DFT results

We ran harmonic transition-state theory on r2SCAN+rVV10//rev-vdW-DF2 on *CCCHCHO + *O → *CCCHCO + *OH on Ir(100) (remark: the same calculation in rev-vdW-DF2 missed its lab check on barriers) and found that its log10 k_fwd (s⁻¹ per site, unit coverages) at 200 °C is -0.6, its log10 k_fwd (s⁻¹ per site, unit coverages) at 300 °C is 1.8, its log10 k_fwd (s⁻¹ per site, unit coverages) at 400 °C is 3.5 and its log10 of the reverse rate coefficient in s⁻¹ per surface site at 300 °C, for unit coverages of the reacting species is -1.6.

We ran harmonic transition-state theory on rev-vdW-DF2 on the reaction SiHCl2* → SiHCl* + Cl* on Rh(100) (remark: this method missed its lab check on barriers; further bonds break past the saddle) and found that its log10 k_fwd (s⁻¹) at 200 °C is 12.3, its log10 k_fwd (s⁻¹) at 300 °C is 12.3, its log10 k_fwd (s⁻¹) at 400 °C is 12.3 and its log10 of the reverse rate coefficient in s⁻¹ per surface site at 300 °C, for unit coverages of the reacting species is 4.8.

When the reaction Co(Me-amd)2* → Co(CH3NC(CH3)NCH2)(Me-amd)* + H* on Co/Si-terminated CoSi(100) precovered with 10.2 H per nm² (1.56 nm² cell, Me-amd: N,N'-dimethylacetamidinate) is calculated with harmonic transition-state theory on RPBE//rev-vdW-DF2 (remark: the barrier may be far too high, as the path may not begin at the reactant's lowest pose; may be too fast, as any rise to the separated fragments isn't counted), the log10 k_fwd (s⁻¹) at 200 °C is -9.2, the log10 k_fwd (s⁻¹) at 300 °C is -5.4 and the log10 k_fwd (s⁻¹) at 400 °C is -2.7.

When AlHF(ads) → AlF(ads) + H(ads) on Al-terminated D023-ZrAl3(110) is calculated with harmonic transition-state theory on RPBE//rev-vdW-DF2, the log10 k_fwd (s⁻¹) at 200 °C is 11.1, the log10 k_fwd (s⁻¹) at 300 °C is 11.6, the log10 k_fwd (s⁻¹) at 400 °C is 11.9 and the log10 of the reverse rate coefficient in s⁻¹ per surface site at 300 °C, for unit coverages of the reacting species is 11.8.

When the reaction Mo((CH3)3CN)2(N(CH3)2)2* + O* → Mo(CH3C(CH2)(CH3)N)((CH3)3CN)(N(CH3)2)2* + OH* on Mo(321) precovered with 7.8 O per nm² (1.67 nm² cell) is calculated with harmonic transition-state theory on rev-vdW-DF2 (remark: this method missed its lab check on clean surfaces' barriers; the layer rearranges into a higher form than its reference, and a lower one may exist; it may split as it lands; may be too fast, as any rise to the separated fragments isn't counted), the log10 k_fwd (s⁻¹ per site, unit coverages) at 200 °C is -1.6, the log10 k_fwd (s⁻¹ per site, unit coverages) at 300 °C is 0.8 and the log10 k_fwd (s⁻¹ per site, unit coverages) at 400 °C is 2.5.

We ran harmonic transition-state theory on rev-vdW-DF2 on the RuCl2(CO)3 + H → RuCl(CO)3 + HCl reaction with all species adsorbed on Al/Ru-terminated RuAl(110) (remark: this method missed its lab check on barriers; the barrier may be too low, as DFT didn't follow the whole path; the saddle is mainly another motion than the bond's breaking) and found that its log10 k_fwd (s⁻¹ per site, unit coverages) at 200 °C is -2.1, its log10 k_fwd (s⁻¹ per site, unit coverages) at 300 °C is 0.8, its log10 k_fwd (s⁻¹ per site, unit coverages) at 400 °C is 2.8 and its log10 of the reverse rate coefficient in s⁻¹ per surface site at 300 °C, for unit coverages of the reacting species is 8.2.

We ran harmonic transition-state theory on rev-vdW-DF2 on the reaction MoCp2* → Mo(cyclo[CCHCHCHCH])(Cp)* + H* on Si-terminated hexagonal MoSi2(10-11) (remark: this method missed its lab check on barriers; the surface itself rearranges; a lower path, on which other bonds change too, may exist; a much lower path may exist) and found that its log10 k_fwd (s⁻¹) at 200 °C is -1.1, its log10 k_fwd (s⁻¹) at 300 °C is 1.7 and its log10 k_fwd (s⁻¹) at 400 °C is 3.6.

When the reaction H2O* → OH* + H* on Ru(10-15) precovered with 1.2 dmbd per nm² (1.69 nm² cell, dmbd: 2,3-dimethylbutadiene) is calculated with harmonic transition-state theory on RPBE//rev-vdW-DF2, the log10 k_fwd (s⁻¹) at 200 °C is 7.9, the log10 k_fwd (s⁻¹) at 300 °C is 8.7, the log10 k_fwd (s⁻¹) at 400 °C is 9.3 and the log10 of the reverse rate coefficient in s⁻¹ per surface site at 300 °C, for unit coverages of the reacting species is 0.2.

We ran harmonic transition-state theory on r2SCAN+rVV10//rev-vdW-DF2 on the elementary step SiH3N(CH3)2* → N(CH3)2* + SiH3* on the Si-terminated C54-TiSi2(111) slab bearing 10.3 Cl per nm² (1.36 nm² cell) (remark: the same calculation in rev-vdW-DF2 missed its lab check on clean surfaces' barriers; the surface itself rearranges; the layer rearranges into a lower form than its reference; it may split as it lands; the layer has a lower arrangement that the search missed; the barrier may be too high, as the path starts above the reactants' lowest state; counts from the reactant's rearranged layer; the top may be too high, as its layer is in a higher form than the reactant's; may include a further rebuilding of the surface; DFT didn't follow the whole path; may be too fast, as any rise to the separated fragments isn't counted) and found that its log10 k_fwd (s⁻¹) at 200 °C is -19.5, its log10 k_fwd (s⁻¹) at 300 °C is -14.3 and its log10 k_fwd (s⁻¹) at 400 °C is -10.6.

When the reaction Al(N(CH3)2)2(Me-amd)* → Al(N(CH3)2)(Me-amd)* + N(CH3)2* on Al/Cu-terminated η2-CuAl(001) (axes b < c < a) (Me-amd: N,N'-dimethylacetamidinate) is calculated with harmonic transition-state theory on rev-vdW-DF2 (remark: this method missed its lab check on barriers; the barrier may be too low, as DFT didn't follow the whole path), the log10 k_fwd (s⁻¹) at 200 °C is 4.6, the log10 k_fwd (s⁻¹) at 300 °C is 6.3, the log10 k_fwd (s⁻¹) at 400 °C is 7.4, the log10 of the reverse rate coefficient in s⁻¹ per surface site at 300 °C, for unit coverages of the reacting species is 5.4 and the common logarithm of the reaction probability per molecule striking the surface from the gas at 300 °C is 0.0.

We ran harmonic transition-state theory on rev-vdW-DF2 on SiCl4* dissociation to SiCl3* + Cl* on the (112) face of Si-terminated tetragonal WSi2 carrying 4.8 CH3 per nm² (1.24 nm² cell) (remark: this method missed its lab check on clean surfaces' barriers; only an estimate, as no saddle converged; may be too fast, as any rise to the separated fragments isn't counted) and found that its log10 k_fwd (s⁻¹) at 200 °C is -4.5, its log10 k_fwd (s⁻¹) at 300 °C is -1.4, its log10 k_fwd (s⁻¹) at 400 °C is 0.7 and its log10 γ (reaction probability per gas-phase collision with the surface, no blocking by the layer, 300 °C) is -15.4.

When the reaction Al(N(CH3)2)2(EtCp)* → Al(N(CH3)2)2* + (EtCp)* on Al/Ir-terminated IrAl(110) is calculated with harmonic transition-state theory on optB88-vdW//rev-vdW-DF2 (remark: the same calculation in rev-vdW-DF2 missed its lab check on barriers; an adsorbate's ring lies on the surface, and has nearly left its metal), the log10 k_fwd (s⁻¹) at 200 °C is 7.5, the log10 k_fwd (s⁻¹) at 300 °C is 8.6 and the log10 k_fwd (s⁻¹) at 400 °C is 9.4.

We ran harmonic transition-state theory on RPBE//rev-vdW-DF2 on the reaction SiH3N(CH3)2* → SiH2N(CH3)2* + H* on Si-terminated PtSi(011) (axes b < a < c) precovered with 15.8 Si per nm² (1.58 nm² cell) (remark: the surface itself rearranges; the search may have missed a lower arrangement of the layer; may be too fast, as any rise to the separated fragments isn't counted) and found that its log10 k_fwd (s⁻¹) at 200 °C is 4.3, its log10 k_fwd (s⁻¹) at 300 °C is 5.7, its log10 k_fwd (s⁻¹) at 400 °C is 6.7 and its common logarithm of the reaction probability per molecule striking the surface from the gas at 300 °C is -13.8.

We ran harmonic transition-state theory on rev-vdW-DF2 on the reaction Al(C2H5)Cl* → Al(C2H5)* + Cl* on Al-terminated NiAl(100) (remark: this method missed its lab check on barriers) and found that its log10 k_fwd (s⁻¹) at 200 °C is 11.5, its log10 k_fwd (s⁻¹) at 300 °C is 11.7, its log10 k_fwd (s⁻¹) at 400 °C is 11.9 and its log10 of the reverse rate coefficient in s⁻¹ per surface site at 300 °C, for unit coverages of the reacting species is 7.1.

We ran harmonic transition-state theory on RPBE//rev-vdW-DF2 on the reaction Cu(Me-amd)* → Cu* + Me-amd* on Al-terminated θ-CuAl2(001) precovered with 21.9 Cu per nm² (1.46 nm² cell, Me-amd: N,N'-dimethylacetamidinate) (remark: the surface itself rearranges; the layer rearranges into a lower form than its reference; an adsorbed state may be short-lived; the layer has a lower arrangement that the search missed; the barrier may be too high, as the path starts above the reactants' lowest state; counts from the reactant's rearranged layer; the top may be too high, as its layer is in a higher form than the reactant's; the layer is metastable; may be too fast, as any rise to the separated fragments isn't counted) and found that its log10 k_fwd (s⁻¹) at 200 °C is 2.4, its log10 k_fwd (s⁻¹) at 300 °C is 4.3 and its log10 k_fwd (s⁻¹) at 400 °C is 5.6.

When the surface reaction SiHCl3_ad → SiCl3_ad + H_ad on Si-terminated Mo3Si(110) in the presence of 8.9 coadsorbed C per nm² (1.35 nm² cell) is calculated with harmonic transition-state theory on r2SCAN+rVV10//rev-vdW-DF2 (remark: the same calculation in rev-vdW-DF2 missed its lab check on clean surfaces' barriers; the surface itself rearranges; may include a further rebuilding of the surface), the log10 k_fwd (s⁻¹) at 200 °C is 5.6, the log10 k_fwd (s⁻¹) at 300 °C is 6.8 and the log10 k_fwd (s⁻¹) at 400 °C is 7.6.